Computed values

reactant complex of the gas-phase reaction RuCp2 + Si(NH2)(OSiH3)3 → Ru(NH2)Cp + Si(OSiH3)3(cyclo[CHCHCHCHCH]), singlet; second reactant: a molecular model of an amino group on oxide; surface modeled: silicon oxynitride by ωB97X-D3(BJ) -> Ru-C bond length (bond that breaks during the reaction) 2.16 Å, Ru-C MBO (bond broken on reaction) 2.47, Si-N bond length (bond that breaks during the reaction) 1.69 Å, Si-N MBO (bond broken on reaction) 1.35, Ru–N distance (bond formed in the reaction) 3.88 Å, Mayer bond order (MBO) of the Ru–N bond created during the reaction 0.00
cubic BeSe (beryllium selenide) (F-43m), tensile axis ∥ [100], all other σij = 0 by HSE06 on r²SCAN geometries (remark: the same calculation in r2SCAN missed its lab check; in r2SCAN an instability sets in before the peak) -> estimated ideal tensile strength σ_ideal at the r2SCAN peak-stress strain 37.4 GPa
hydroxylated (101) face of α-cristobalite SiO2 with 4.9 OH nm⁻² present as single silanols, band of the antisymmetric C-H stretch of CH3 bonded to C (6 modes per cell) at the reacting site after the step O-HfCl3* + tBuOH → O-HfCl2(OtBu)* + HCl (earlier: HfCl4 binds at O-H and loses Cl as HCl), 1.6 nm² per periodic cell by r²SCAN+rVV10 (remark: not checked against measurements; the product may have lower forms) -> IIR per cell (E ⊥ surface) 22 km/mol
amorphous Ga-Zn-O with Ga:Zn = 5:1, O atom (bonded to 1 Ga and 2 Zn; 3.24 Å from the defect) at interstitial H (charge -1; as a hydroxyl; nearest metals Ga at 2.3 Å, Ga at 2.4 Å, Ga at 2.4 Å, Zn at 2.7 Å and Ga at 3.1 Å) by r²SCAN (remark: not checked against measurements; a learned potential made the glass; metals trap two of the electrons; includes a lasting rearrangement of the glass; without the cell's charged background, about 0.2 eV higher per unit of positive charge; with the core hole its sign may differ) -> initial-state contribution to the O 1s binding energy shift from the average over O atoms in the defect-free film -0.10 eV, initial-state chemical shift of the O 1s XPS binding energy from the same atom's defect-free value 0.13 eV
SiH2Cl2(ads) on Rh(100) by optB88-vdW//rev-vdW-DF2 (remark: the same calculation in rev-vdW-DF2 missed its lab check on binding energies; some starts fell apart, so it may be short-lived) -> harmonic-oscillator adsorption free energy at 10 Pa, 200 °C 0.47 eV, harmonic-oscillator adsorption free energy at 10 Pa, 300 °C 0.70 eV, harmonic-oscillator adsorption free energy at 10 Pa, 400 °C 0.93 eV
a-InGaZnO (In:Ga:Zn = 2:1:3), O atom (bonded to 2 Ga and 1 Zn; 3.89 Å from the defect) at an O vacancy with two H 3.6 and 3.9 Å away (charge +2; as one H on metal and a hydroxyl; the missing O was bonded to 1 In and 3 Zn; the metals nearest to the vacant site are Zn at 1.7 Å, Zn at 2.2 Å, Zn at 2.2 Å, In at 2.5 Å and Zn at 3.0 Å) by r²SCAN (remark: such values missed their lab check; a learned potential made the glass) -> ¹⁷O quadrupolar coupling constant C_Q 4.76 MHz, η (EFG) 0.46
C-type yttrium oxide, defect pair of a N atom occupying an O lattice site and a N atom occupying an O lattice site, q = +1, point group C2 by r²SCAN -> nitrogen–nitrogen bond distance in the defect centre 1.385 Å, total spin magnetic moment 1 Bohr magnetons
Si-terminated CoSi2(111)/Ru(0001) coincidence interface with W on the Co site, one solute per 0.86 nm² of interface, lattice-matched at 7:13 surface cells with a 5.2° twist, mismatch strain of 2% and 2% taken up by Ru by r²SCAN (remark: not checked against measurements; an idealized interface, with no sites tried inside the Ru; the conductor would break within itself first) -> free-surface segregation energy from its most stable form, off the lattice sites beside an empty Co site, in bulk CoSi2 (negative if bound) (solute on the CoSi2 fracture surface) -0.82 eV
silicon-I, defect pair of Te on a lattice site and Zn on a lattice site, charge +1, spin 1/2, about Cs symmetry, nucleus: Si with 3 Si at 2.32 to 2.36 Å and 1 Zn at 2.39 Å, with the most spin, mean of 2 alike by HSE (remark: probably depends on the cell's size; the isotropic part lacks core polarization) -> ²⁹Si Fermi contact term -43.6 MHz, ²⁹Si dipolar hyperfine coupling T (A∥ = a_iso + 2T) -20.4 MHz
ZnF2(110), reaction Zn* + 2 F* + PEt3(g) → Zn vacancy + ZnF2(PEt3)(g) at a top Zn atom (originally bonded to 5 F), 1.65 nm² cell by r²SCAN+rVV10 (remark: not checked against measurements) -> total reaction energy per atom removed 2.75 eV
amorphous-phase Ga2O3, O atom (bonded to 4 Ga at 1.93 to 2.20 Å), undefected host, quenched structure no. 8 by r²SCAN (remark: such values missed their lab check; a learned potential made the glass) -> ¹⁷O quadrupolar coupling constant C_Q -2.22 MHz, η (EFG) 0.17
otherwise H-covered Si(111), reaction I* + H* → HI(g) (recombinative desorption) at two neighbouring top atoms (Si-I and Ge-H), 1.15 nm² cell by rev-vdW-DF2//r²SCAN+rVV10 (remark: r2SCAN+rVV10 missed its lab check on barriers; no saddle was found) -> barrier height 2.97 eV